First-principles data

With r2SCAN+rVV10, we obtain for ordered PbSn2Te0.5Se2.5 (space group C2) (remark: doubtful: it includes the strain energy of another functional's geometry) an E_f of -0.49 eV/atom.
Calculations on Sr3Au2Mg2P4 (space group P-3m1) with r2SCAN+SOC yield an E_f of -1.10 eV/atom.
Calculations on HfV2Si6 (space group C222) with PET-OMat-S (machine-learned potential) yield an E_f of -0.42 eV/atom.
Calculations on CsBiS2 (space group R3m) with PET-OMat-S (machine-learned potential) yield an E_f of -0.75 eV/atom.
With HSE06 hybrid DFT, we obtain for BaSnTe2 (space group R-3m) an E_f of -1.09 eV/atom.
With PET-OMat-S (machine-learned potential), we obtain for TaNbW6 (space group Cmmm) an E_f of -0.06 eV/atom.
Calculations on Ba2SiF8 (space group C2/m) with HSE06 hybrid DFT (remark: doubtful: it includes the strain energy of another functional's geometry) yield an E_f of -3.76 eV/atom.
Calculations on Sr2Ca4TeSe5 (space group C2/m) with r2SCAN meta-GGA yield an E_f of -2.26 eV/atom.
With MACE-MPA-0 (machine-learned potential), we obtain for AgCuS (space group Cmcm) an E_f of -0.12 eV/atom.
With HSE06 hybrid DFT, we obtain for BaNiPF (space group P4/nmm) an E_f of -2.01 eV/atom.
Calculations on TaW2N3 (space group R32) with PET-OMAD-S (machine-learned potential) yield an E_f of -0.68 eV/atom.
With vdW-DF3-opt2, we obtain for AuCuSn (space group Imm2) (remark: doubtful: it includes the strain energy of another functional's geometry) an E_f of 0.01 eV/atom.
With LAK, we obtain for Mo3B4 (space group Immm) (remark: doubtful: it includes the strain energy of another functional's geometry) an E_f of -0.40 eV/atom.
Calculations on BaAl2C2 (space group P-3m1) with DFT (PBEsol) yield an E_f of 0.00 eV/atom.
Calculations on CoNi5Al2 (space group I4/mmm) with optB88-vdW (remark: doubtful: it includes the strain energy of another functional's geometry) yield an E_f of -0.38 eV/atom.
Calculations on YSc2Al2N5 (space group Cm) with r2SCAN meta-GGA yield an E_f of -1.66 eV/atom.
Calculations on Nb2GaC (space group R3m) with DFT (PBEsol) yield an E_f of -0.61 eV/atom.
With r2SCAN+D3(BJ), we obtain for Mg2AgAlTe4 (space group I-42m) (remark: doubtful: it includes the strain energy of another functional's geometry) an E_f of -0.71 eV/atom.
Calculations on LaGaOTe2 (space group Pca2_1) with MACE-MPA-0 (machine-learned potential) yield an E_f of -1.66 eV/atom.
Calculations on In2AlGaSe6 (space group P1) with DFT-LDA (remark: doubtful: it includes the strain energy of another functional's geometry) yield an E_f of -0.55 eV/atom.
With MS-PBEl, we obtain for Fe4Al3 (space group I4/mmm) (remark: doubtful: it includes the strain energy of another functional's geometry) an E_f of -0.23 eV/atom.
Calculations on Y3Zr (space group Pmm2) with r2SCAN meta-GGA yield an E_f of 0.09 eV/atom.
Calculations on LaAgMoWO8 (space group I-4) with DFT (PBEsol) yield an E_f of -2.23 eV/atom.
Calculations on Ba4PtP (space group P2/m) with r2SCAN meta-GGA yield an E_f of -0.85 eV/atom.
With rev-vdW-DF2, we obtain for Sc2Ni2Si (space group Immm) (remark: doubtful: it includes the strain energy of another functional's geometry) an E_f of -0.73 eV/atom.
With DFT-LDA, we obtain for Sc2Cu3In2 (space group R-3m) (remark: doubtful: it includes the strain energy of another functional's geometry) an E_f of -0.15 eV/atom.
Calculations on BaCuO4 (space group P-1) with DFT-LDA yield an E_f of -1.50 eV/atom.
Calculations on AgYTe2 (space group R3m) with RPA@r2SCAN yield an E_f of -0.81 eV/atom.
With DFT (PBEsol), we obtain for ordered Ga0.2Al0.8P (space group I-4m2) an E_f of -0.54 eV/atom.
With RPA@r2SCAN, we obtain for Ag2CuSbO4 (space group P1) (remark: doubtful: it includes the strain energy of another functional's geometry) an E_f of -0.66 eV/atom.
With PET-OMat-S (machine-learned potential), we obtain for RbLaSSe (space group R3m) an E_f of -1.86 eV/atom.
With DFT (PBEsol), we obtain for La4IrZn3 (space group P4/mmm) an E_f of -0.35 eV/atom.